Computed values

Formula, Case, Functional, Remark, Reaction energy of the ligand's uptake [eV]
(-111) HfF4, "reaction HfCl* + F* + HCl(g) → HfCl2* + HF(g) at a top Hf atom (originally bonded to 6 F), cell area 1.78 nm²", HSE06-D3(BJ)//r2SCAN+rVV10, not checked against measurements, 0.11
β-ZrF4(100) with one added ZrF4 unit, "reaction Zr* + F* + SiI4(g) → ZrI* + SiFI3(g) at the added Zr atom (originally bonded to 6 F), 1.54 nm² cell", rev-vdW-DF2//r2SCAN+rVV10, not checked against measurements, -0.13
adsorbate-free m-ZrO2(-111), "reaction Zr(SCH3)2* + CH3SH(g) → Zr(SCH3)3* + H* (on O) at a top Zr atom (originally bonded to 6 O), cell area 1.33 nm²", HSE06-D3(BJ)//r2SCAN+rVV10, not checked against measurements; a state may be metastable, -0.17
(001) SnF4, "reaction Sn(N2H4)* + N2H4(g) → Sn(N2H4)2* at a top Sn atom (originally bonded to 6 F), cell area 1.65 nm²", rev-vdW-DF2//r2SCAN+rVV10, not checked against measurements, -1.25
GaF3(01-12) slab with one more GaF3 unit, "reaction Ga* + F* + HI(g) → GaI* + HF(g) at the added Ga atom (originally bonded to 6 F), cell area 2.01 nm²", RPBE//r2SCAN+rVV10, not checked against measurements, -0.53
amorphous SiO2 containing 1.4 free OH per nm², "reaction Si(dmae)* + Hdmae(g) → Si(dmae)2* + H* (on O) (dmae = 2-dimethylaminoethoxide) at a top Si atom (originally bonded to 4 O), cell area 1.45 nm²", rev-vdW-DF2//r2SCAN+rVV10, "not checked against measurements; a state may be metastable; another Si also takes a fifth neighbour, which the equation doesn't show; one patch of a glass that a learned potential made; the site is in a strained three-membered ring; the surface is metastable, as it has a lower form", -0.92
surface-fluorinated bixbyite Y2O3(111) (F coverage: 3.1 atoms/nm²), "reaction YI* + F* + HI(g) → YI2* + HF(g) at a top Y atom (originally bonded to 3 O and 3 F), cell area 1.94 nm²", HSE06-D3(BJ)//r2SCAN+rVV10, not checked against measurements; a state may be metastable, -0.07
sixfold-coordinated site on the α-AlF3 (01-12) surface, "reaction Al(HCOO)* + F* + HCOOH(g) → Al(HCOO)2* + HF(g) at a top Al atom (originally bonded to 6 F), cell area 1.92 nm²", rev-vdW-DF2//r2SCAN+rVV10, not checked against measurements; a state may be metastable, -0.10
adsorbate-free hexagonal La2O3(0001) surface, "reaction LaCl3(py)* + pyridine(g) → LaCl3(py)2* (py = pyridine) at a top La atom (originally bonded to 6 O), cell area 1.20 nm²", HSE06-D3(BJ)//r2SCAN+rVV10, not checked against measurements; a state may be metastable, -0.13
F-terminated α-Al2O3(0001) (15.3 F/nm²), "reaction Al(OiPr)* + F* + iPrOH(g) → Al(OiPr)2* + HF(g) at a top Al atom (originally bonded to 3 O and 3 F), cell area 1.37 nm²", HSE06-D3(BJ)//r2SCAN+rVV10, not checked against measurements; a state may be metastable, 0.87
MgCl2(10-14), "reaction Mg* + Cl* + Htfac(g) → Mg(tfac)* + HCl(g) (tfac = trifluoroacetylacetonate) at a top Mg atom (originally bonded to 5 Cl), 1.56 nm² cell", RPBE//r2SCAN+rVV10, not checked against measurements, 0.42
YF3(010), "reaction Y(HCOO)2* + F* + HCOOH(g) → Y(HCOO)3* + HF(g) at a top Y atom (originally bonded to 8 F), 1.66 nm² cell", RPBE//r2SCAN+rVV10, not checked against measurements; a state may be metastable, 0.46
(10-10) LaCl3, "reaction La(NMe2)2* + Cl* + HNMe2(g) → La(NMe2)3* + HCl(g) at a top La atom (originally bonded to 8 Cl), cell area 1.96 nm²", ωB97M-V//r2SCAN+rVV10, not checked against measurements; a state may be metastable, 2.18
NiCl2(10-14) slab with one more NiCl2 unit, "reaction Ni* + NMe3(g) → Ni(NMe3)* at the added Ni atom (originally bonded to 4 Cl), cell area 1.44 nm²", HSE06-D3(BJ)//r2SCAN+rVV10, not checked against measurements, -1.90
"fluorinated rutile SnO2(110), with 9.3 F per nm²", "reaction Sn(C2H5)3* + F* + C2H6(g) → Sn(C2H5)4* + HF(g) at a top Sn atom (originally bonded to 5 O and 1 F), 1.29 nm² cell", RPBE//r2SCAN+rVV10, not checked against measurements; a state may be metastable; sensitive to the slab's thickness, 2.11
(111) SrF2, "reaction Sr* + F* + HCOOH(g) → Sr(HCOO)* + HF(g) at a top Sr atom (originally bonded to 7 F), cell area 1.29 nm²", rev-vdW-DF2//r2SCAN+rVV10, not checked against measurements, 0.22
(10-14) MnCl2, "reaction Mn(THF)* + THF(g) → Mn(THF)2* at a top Mn atom (originally bonded to 5 Cl), cell area 1.58 nm²", r2SCAN+rVV10, not checked against measurements; a state may be metastable, -0.52
(101) ZnF2, "reaction Zn(CH3)* + F* + Al(CH3)3(g) → Zn(CH3)2* + AlF(CH3)2(g) at a top Zn atom (originally bonded to 5 F), cell area 1.32 nm²", ωB97M-V//r2SCAN+rVV10, not checked against measurements; a state may be metastable, 0.08
clean GeO2(110) (rutile), "reaction Ge(HCOO)2* + HCOOH(g) → Ge(HCOO)3* + H* (on O) at a top Ge atom (originally bonded to 5 O), cell area 1.43 nm²", HSE06-D3(BJ)//r2SCAN+rVV10, not checked against measurements; a state may be metastable; sensitive to the slab's thickness, -0.91